DFT results

compound & space group & system & theory & remark & result \\
\hline
c-boron nitride & - & interstitial H neighboring a C-on-B substitution (H$_{i}$–C$_{B}$), charge -2, atom: N with 1 C at 1.47 Å and 3 B at 1.51 to 1.62 Å, 1.5 Å from the defect & r²SCAN ΔSCF & such values missed their lab check & N 1s XPS chemical shift relative to the defect-free host -0.69 eV; N 1s initial-state CLS vs. defect-free bulk -0.60 eV; screening contribution to the N 1s binding-energy shift with respect to the pristine crystal -0.09 eV \\
monoclinic hafnium oxide & P2$_{1}$/c & S-on-O substitution neighboring a Mg-on-Hf substitution (S$_{O}$–Mg$_{Hf}$), charge +2, on the O site with 3 Hf at 2.04 to 2.14 Å, atom: Hf with 6 O at 2.02 to 2.24 Å and 1 S at 2.64 Å, 2.3 Å from the defect & r²SCAN & - & net Bader charge on Hf in the ground state 2.57 e; Hf Bader charge variation ΔQ with respect to the perfect lattice -0.08 e \\
monoclinic P21/c HfO$_{2}$ co-doped with Sc (3.12%) and V (3.12%) on the cation sublattice & - & fully relaxed Hf$_{30}$ScVO$_{64}$ supercell, one special quasi-random structure & HSE06 on r²SCAN+rVV10 geometries & not checked against measurements & highest occupied state relative to that of the ferroelectric Pca2_1 phase (anion alignment) 0.03 eV; conduction-band-minimum shift from the polar Pca21 phase's value, anion-aligned -0.10 eV \\
reaction of Ge(OH)$_{3}$-OH with H$_{2}$O$_{2}$ in aqueous medium that cleaves the Ge-O bond while leaving the O-O bond of H$_{2}$O$_{2}$ intact & - & explicit solvation by 3 further H2O, 1 mol dm⁻³ etchant, by an associative mechanism & ωB97M-V/SMD//B3LYP-D4 & this method missed its lab check & gas-phase electronic energy component of the Gibbs free energy of activation at 25 °C -82.0 kJ mol⁻¹; solvation contribution to the Gibbs free energy of activation (implicit solvent, 25 °C) 69.7 kJ mol⁻¹; ΔZPVE term in ΔG‡ (25 °C) 10.2 kJ mol⁻¹; thermal enthalpy component of the free energy barrier at 25 °C -5.1 kJ mol⁻¹ \\
Cu3Al & Pmmn & free-standing 0.77 nm diameter [010] nanowire, with the a axis shorter than b, 20 atoms per repeat, as Al5Cu15, 300 K, current along the wire, by projection on atomic spheres & r²SCAN & - & G$_{undercoordinated}$/G$_{total}$ (ballistic) 81.0 % \\
indium gallium zinc oxide (ZnInGaO$_{4}$) & R3m & Br-on-O substitution (Br$_{O}$), 1 × 10²⁰ cm⁻³ defects of charge +1 on oxygen sites surrounded by 1 Ga and 3 Zn, ordered structural model, at 300 K within the RTA, phonon scattering by carriers ignored & r²SCAN + T-matrix and Boltzmann transport & this method missed its lab check on dopants that give free carriers; the defect's scattering is probably a little low; the real, disordered material conducts heat much less well & upper cutoff frequency for 50% of the cumulative phonon thermal conductivity 1.3 THz; phonon MFP at 50% thermal conductivity accumulation 220 nm \\
β-gallium oxide & C2/m & Zn-on-Ga substitution neighboring a Mg-on-Ga substitution (Zn$_{Ga}$–Mg$_{Ga}$), charge -1, spin 1/2, on the Ga site with 4 O at a mean 1.84 Å and the Ga site with 6 O at a mean 2.00 Å, about C1 symmetry, nucleus: Mg with 6 O at 2.01 to 2.14 Å, part of the defect, 2.07 Å from the atom with the most spin & PBEsol on HSE06 geometries & the isotropic part lacks core polarization & A$_{iso}$(²⁵Mg) 1.94 MHz; b(²⁵Mg) = (A∥ − a)/2 -0.18 MHz \\
α-cristobalite SiO$_{2}$(101) at a hydroxyl coverage of 4.9 nm⁻² (one OH per silanol Si) & - & reaction Ge-O-H* + Ti(OMe)4 → Ge-O-Ti(OMe)3* + MeOH (next cycle's ligand exchange; following O-H* + GeCl4 → O-GeCl3* + HCl and then O-GeCl3* + H2O → O-GeCl2(OH)* + HCl and then O-GeCl2(OH)* + H2O → O-GeCl(OH)2* + HCl and then O-GeCl(OH)2* + H2O → O-Ge(OH)3* + HCl; the grafted Ge is bonded to one O of the surface), periodic cell with a 1.63 nm² cross section & transition-state theory on HSE06-D3(BJ)//r²SCAN+rVV10 with a ωB97M-V cluster correction & r2SCAN+rVV10 missed its lab check on barriers; the products lie above the transition state & log10 surface reaction rate constant (s⁻¹, from the adsorbed state, 100 °C) 4.7; log10 surface reaction rate constant (s⁻¹, from the adsorbed state, 200 °C) 6.3; log10 surface reaction rate constant (s⁻¹, from the adsorbed state, 300 °C) 7.3; log10 surface reaction rate constant (s⁻¹, from the adsorbed state, 400 °C) 8.0 \\